Simulation summary

Within SevenNet-l3i5 (machine-learned potential), AlCaLaO4 (space group I4mm) is found to have a volume of 12 Å³/atom.
Within MACE-MPA-0 (machine-learned potential), CaGe2HfMg (space group Cmmm) (+2% (001) biaxial strain) is found to have a volume of 21 Å³/atom.
Ti3Mo3Al2C4 (space group P3m1) (at 10 GPa) was studied in PBEsol, where its volume equals 12 Å³/atom.
Within PBEsol, C5GeSi5Sn (space group Cm) is found to have a volume of 13 Å³/atom.